At the r2SCAN+rVV10 level, a surface O atom (bonded to H and Si, and to Al of the adsorbate; donating an H bond to O; 0.1 Å below the adsorbate-free surface's top heavy atom) beside intact adsorbed AlMe3 on amorphous SiO2 with 4.1 OH per nm² (coverage 0.69 per nm²) (remark: one small patch, and a learned potential made the glass; the surface is metastable, as it has a lower form; at best metastable, as a reacted form is lower) shows an O-H bond distance of 1.01 Å, an O-Si bond distance of 1.63 Å, a length of the O-Al bond to the adsorbed species of 1.99 Å and a H···O distance of the donated hydrogen bond of 1.55 Å.
According to r2SCAN+rVV10, a surface O atom (bonded to H and 2 Al; donating an H bond to O; 2.5 Å below the adsorbate-free surface's top heavy atom) beside reacted PCl3 (split into Cl2P (on O) and HCl (with H from the slab, with no bond to the surface)) on amorphous Al2O3 with a surface OH density of 7.2 nm⁻² (θ = 0.90 nm⁻²) (remark: one small patch, and a learned potential made the glass; the surface is metastable, as it has a lower form; other products may be lower) has an O-H bond distance of 1.00 Å, a smallest bonded O–Al distance of 1.78 Å, a largest bonded O–Al distance of 1.79 Å and a H···O distance of the donated hydrogen bond of 1.67 Å.
According to r2SCAN+rVV10, an O atom (bonded to H and C, and to Hf of the surface; donating an H bond to O) of intact adsorbed MeOH on amorphous HfO2 with a surface OH density of 6.7 nm⁻² (θ = 0.84 nm⁻²) (remark: one small patch, and a learned potential made the glass) has an O-H bond distance of 1.00 Å, an O-C bond distance of 1.43 Å, an adsorbate–surface O–Hf bond length of 2.29 Å, a H···O distance of the donated hydrogen bond of 1.69 Å and a vertical distance above the highest heavy atom of the adsorbate-free surface of -0.9 Å.
At the r2SCAN+rVV10 level, an O atom (in HO2; bonded to H and O) of reacted O3 (split into OH (with H from the slab, on Si) and HO2 (with H from the slab, on Si)) on 4H-SiC(0001), with one H on each top Si atom (coverage 1.02 per nm²) (remark: other products may be lower) shows an O-H bond distance of 0.97 Å, a bond length d(O-O) of 1.46 Å and a vertical distance above the highest heavy atom of the adsorbate-free surface of 2.3 Å.
At the r2SCAN+rVV10 level, a surface O atom (bonded to H and Zr, and to Mo of the adsorbate; 0.8 Å above the adsorbate-free surface's top heavy atom) beside intact adsorbed MoO2Cl2 on hydroxylated monoclinic ZrO2(-111), with 4.5 bridging OH per nm² (coverage 0.75 per nm²) (remark: a bond of the surface opens) shows an O-H bond distance of 0.96 Å, an O-Zr bond distance of 2.14 Å and a length of the O-Mo bond to the adsorbed species of 2.19 Å.
According to r2SCAN+rVV10, a surface O atom (bonded to H and 2 Zn, and to Mg of the adsorbate; 1.8 Å below the adsorbate-free surface's top heavy atom) beside the adsorbed product of the step O-H* + O-Mg(C5H5)* → (O)2Mg* + CpH (earlier: MgCp2 binds at O-H and loses Cp as CpH) on amorphous InGaZnO4 with 6.9 OH per nm² (coverage 0.86 per nm²) (remark: one small patch, and a learned potential made the glass; the surface is metastable, as it has a lower form; the product may have lower forms) has an O-H bond distance of 0.96 Å, a smallest bonded O–Zn distance of 1.98 Å, a largest bonded O–Zn distance of 2.06 Å and a length of the O-Mg bond to the adsorbed species of 2.14 Å.
At the r2SCAN+rVV10 level, a surface O atom (bonded to H and Zn; accepting 2 H bonds from O; level with the surface's top heavy atom; one of 4 alike) of hydroxylated wurtzite ZnO(10-10), with 3.0 terminal OH, 3.0 bridging OH and 3.0 H2O per nm² shows an O-H bond distance of 0.96 Å, an O-Zn bond distance of 1.93 Å and a minimum H-to-acceptor distance in H-bonds accepted from oxygen donors of 1.68 Å.
According to r2SCAN+rVV10, a surface O atom (bonded to H and Ti, and to Ti of the adsorbate; 0.3 Å above the adsorbate-free surface's top heavy atom) beside the adsorbed product of the step O-H* + O-Ti(NMe2)3* → (O)2Ti(NMe2)2* + HNMe2 (earlier: Ti(NMe2)4 binds at O-H and loses NMe2 as HNMe2) on TiO2(001) (anatase, hydroxylated, terminal OH at 4.7 nm⁻²) (θ = 0.78 nm⁻²) (remark: the real surface's full reconstruction is left out; the product may have lower forms) has an O-H bond distance of 0.96 Å, an O-Ti bond distance of 1.98 Å and a length of the O-Ti bond to the adsorbed species of 2.07 Å.